{"compound": "Ca3Pd3Tl2Pb", "space_group": "Amm2", "method": "DFT (r2SCAN)", "DOS at EF with SOC [per eV per atom]": 0.42}
{"compound": "YFe4Sn6", "space_group": "I-42m", "method": "DFT (r2SCAN)", "DOS at EF with SOC [per eV per atom]": 0.38}
{"compound": "GdU4N4S5", "space_group": "I4/mmm", "method": "DFT (r2SCAN)", "DOS at EF with SOC [per eV per atom]": 0.79}
{"compound": "Am₃SbO₃", "space_group": "C2/m", "method": "DFT (r2SCAN)", "DOS at EF with SOC [per eV per atom]": 0.76}
{"compound": "Bi₄Au₂Pd", "space_group": "C2/m", "method": "r²SCAN+rVV10", "DOS at EF with SOC [per eV per atom]": 0.52}
{"compound": "Zn₃Pt₄Hf₂", "space_group": "C2/m", "method": "DFT (r2SCAN)", "DOS at EF with SOC [per eV per atom]": 0.29, "atomization energy per atom with SOC [eV atom⁻¹]": 4.95}
{"compound": "Pt₄Mg₃Ge₄", "space_group": "Immm", "method": "DFT (r2SCAN)", "DOS at EF with SOC [per eV per atom]": 0.29}
{"compound": "CuPtRhSc", "space_group": "F4̄3m", "method": "DFT (r2SCAN)", "DOS at EF with SOC [per eV per atom]": 0.52, "atomization energy per atom with SOC [eV atom⁻¹]": 5.26}
{"compound": "PtTeSe", "space_group": "P21/m", "method": "r²SCAN+rVV10", "DOS at EF with SOC [per eV per atom]": 0.32}
{"compound": "Au₂PdIrBa₆", "space_group": "R3", "method": "DFT (r2SCAN)", "DOS at EF with SOC [per eV per atom]": 0.67}
{"compound": "Sn₃Ir₄ScSr₂", "space_group": "P4̄m2", "method": "DFT (r2SCAN)", "DOS at EF with SOC [per eV per atom]": 0.43}
{"compound": "CuCs₄Sb₂Br₁₂", "space_group": "C2/m", "method": "r²SCAN+rVV10", "DOS at EF with SOC [per eV per atom]": 0.14}
{"compound": "NiFe₃Sb₁₂", "space_group": "R3̄", "method": "DFT (r2SCAN)", "DOS at EF with SOC [per eV per atom]": 0.11}
{"compound": "Ni₅YbSi₃", "space_group": "Pnma", "method": "DFT (r2SCAN)", "DOS at EF with SOC [per eV per atom]": 1.11}
{"compound": "Sr3Pt2Cu4", "space_group": "C2/m", "method": "DFT (r2SCAN)", "DOS at EF with SOC [per eV per atom]": 0.33}
{"compound": "IrCu5Ga2", "space_group": "Pbam", "method": "DFT (r2SCAN)", "DOS at EF with SOC [per eV per atom]": 0.30}
{"compound": "Np₂PaNa₃Te₆", "space_group": "C2/m", "method": "r²SCAN+rVV10", "DOS at EF with SOC [per eV per atom]": 0.49}
{"compound": "Mn2Pt5Ge", "space_group": "Pbam", "method": "DFT (r2SCAN)", "DOS at EF with SOC [per eV per atom]": 0.16}
{"compound": "Au₃PtCa₄", "space_group": "Pmm2", "method": "DFT (r2SCAN)", "DOS at EF with SOC [per eV per atom]": 0.44}
{"compound": "AlZn₂Au₃", "space_group": "Cmmm", "method": "DFT (r2SCAN)", "DOS at EF with SOC [per eV per atom]": 0.21}
{"compound": "RuAcAsH", "space_group": "P4/nmm", "method": "DFT (r2SCAN)", "DOS at EF with SOC [per eV per atom]": 0.44}
{"compound": "V₂CrAg₂Te₆", "space_group": "C2/m", "method": "r²SCAN+rVV10", "DOS at EF with SOC [per eV per atom]": 0.33}
{"compound": "Ni₂TaSe₂S", "space_group": "P2₁/m", "method": "r²SCAN+rVV10", "DOS at EF with SOC [per eV per atom]": 0.61}
{"compound": "CuCaBaTe₃", "space_group": "Cmcm", "method": "r²SCAN+rVV10", "DOS at EF with SOC [per eV per atom]": 0.49}
{"compound": "Y3Al4Sn2", "space_group": "P-62m", "method": "DFT (r2SCAN)", "DOS at EF with SOC [per eV per atom]": 0.49}
{"compound": "Ir₇V₃", "space_group": "C2/m", "method": "DFT (r2SCAN)", "DOS at EF with SOC [per eV per atom]": 0.69, "atomization energy per atom with SOC [eV atom⁻¹]": 6.38}
{"compound": "Hf₄GeSi", "space_group": "P4/mcc", "method": "DFT (r2SCAN)", "DOS at EF with SOC [per eV per atom]": 0.38}
{"compound": "NiYTe₂", "space_group": "P2/m", "method": "r²SCAN+rVV10", "DOS at EF with SOC [per eV per atom]": 0.44}
{"compound": "K2ScNp3O12", "space_group": "R-3m", "method": "DFT (r2SCAN)", "DOS at EF with SOC [per eV per atom]": 0.53}
{"compound": "Hf2TaVGe2", "space_group": "Immm", "method": "DFT (r2SCAN)", "DOS at EF with SOC [per eV per atom]": 0.42}
{"compound": "Au₄Mg₄Y₃", "space_group": "Immm", "method": "DFT (r2SCAN)", "DOS at EF with SOC [per eV per atom]": 0.66}
{"compound": "Ga₂Pt₈Si", "space_group": "C2/m", "method": "DFT (r2SCAN)", "DOS at EF with SOC [per eV per atom]": 0.39}